AlInP2 (100) [zincblende (110)]/Cu2S (100) heterostructure / r²SCAN+rVV10 with HSE06 band edges / band offset VBM(AlInP2) − VBM(Cu2S): 0.02 eV / band offset CBM(AlInP2) − CBM(Cu2S): 0.89 eV
GaAs (110)/PdSe2 (001) heterostructure / r²SCAN+rVV10 with HSE06 band edges / band offset VBM(GaAs) − VBM(PdSe2): 0.12 eV
Gd3GaO6 (110)/KHoS2 (0001) heterostructure / r²SCAN+rVV10 with HSE06 band edges (remark: 4f levels left out) / band offset VBM(Gd3GaO6) − VBM(KHoS2): -2.29 eV / band offset CBM(Gd3GaO6) − CBM(KHoS2): -0.15 eV
GaP (110)/MnF2 (100) heterostructure / r²SCAN+rVV10 with HSE06 band edges / band offset VBM(GaP) − VBM(MnF2): 1.29 eV / band offset CBM(GaP) − CBM(MnF2): -1.31 eV
hexagonal MoS2 (0001)/SrNiF6 (11-20) heterostructure / r²SCAN+rVV10 with HSE06 band edges / band offset VBM(MoS2) − VBM(SrNiF6): 3.07 eV / band offset CBM(MoS2) − CBM(SrNiF6): 0.68 eV
CdZnTe2 (001) [zincblende (100)]/AgInTe2 (001) heterostructure, lattice match 4 / r²SCAN+rVV10 with HSE06 band edges (remark: not checked against measurements) / band offset VBM(CdZnTe2) − VBM(AgInTe2): -0.24 eV / band offset CBM(CdZnTe2) − CBM(AgInTe2): 0.49 eV
Pr2O2S (0001)/Ba2HfS4 (001) heterostructure / r²SCAN+rVV10 with HSE06 band edges (remark: 4f levels left out) / band offset VBM(Pr2O2S) − VBM(Ba2HfS4): -0.45 eV / band offset CBM(Pr2O2S) − CBM(Ba2HfS4): 1.80 eV
Cu2HgSiTe4 (110)/ScAlN2 (110) [wurtzite (10-10)] heterostructure / r²SCAN+rVV10 with HSE06 band edges / band offset VBM(Cu2HgSiTe4) − VBM(ScAlN2): 1.05 eV / band offset CBM(Cu2HgSiTe4) − CBM(ScAlN2): -2.46 eV
La2O2S (01-11)/Sr2Si (001) heterostructure / r²SCAN+rVV10 with HSE06 band edges / band offset VBM(La2O2S) − VBM(Sr2Si): -2.81 eV / band offset CBM(La2O2S) − CBM(Sr2Si): 0.48 eV
trigonal SiO2 (01-11)/AlF3 (10-14) heterostructure / r²SCAN+rVV10 with HSE06 band edges / band offset VBM(SiO2) − VBM(AlF3): 3.12 eV / band offset CBM(SiO2) − CBM(AlF3): 0.24 eV
MgF2 (110)/NbFeSb (110) heterostructure / r²SCAN+rVV10 with HSE06 band edges / band offset VBM(MgF2) − VBM(NbFeSb): -6.29 eV / band offset CBM(MgF2) − CBM(NbFeSb): 2.09 eV
CuCrO2 (1-102)/ZnGa2Te4 (100) heterostructure / r²SCAN+rVV10 with HSE06 band edges / band offset VBM(CuCrO2) − VBM(ZnGa2Te4): 0.11 eV / band offset CBM(CuCrO2) − CBM(ZnGa2Te4): 1.83 eV